First-principles data

[DFT (PBEsol)] zinc-blende GaP (F4̄3m): volumetric mass density = 4.165 g/cm³, average nearest-neighbor distance = 2.354 Å, lattice parameter a = 5.435 Å, average nearest-neighbor distance at the 4-coordinate Ga site = 2.354 Å [observed: density 4.13 g/cm³ (theoretical density), a = 5.451 Å (cubic, 300 K)]
[DFT (PBEsol)] Na₂Te (Fm3̄m), -3% uniaxial strain along [001]: volumetric mass density = 3.061 g/cm³, average nearest-neighbor distance = 3.128 Å, shortest Te nearest-neighbour distance = 3.128 Å, longest Te bond length in the first coordination shell = 3.128 Å, avg. transverse strain εT = 0.849 % [observed: unstrained Na2Te (Fm-3m): density 2.9 g/cm³]
[DFT (PBEsol)] ScPbSe₂ (P4/mmm): volumetric mass density = 6.992 g/cm³, average nearest-neighbor distance = 2.892 Å, average distance from Sc to its 6 nearest neighbors = 2.898 Å, average distance from Pb to its 6 nearest neighbors = 2.898 Å
[DFT (PBEsol)] CaCdC₂O₆ (R3̄): volumetric mass density = 3.823 g/cm³, average nearest-neighbor distance = 1.500 Å, lattice parameter a = 4.987 Å, c-axis lattice parameter = 16.49 Å, average distance from Ca to its 6 nearest neighbors = 2.342 Å, average distance from Cd to its 6 nearest neighbors = 2.305 Å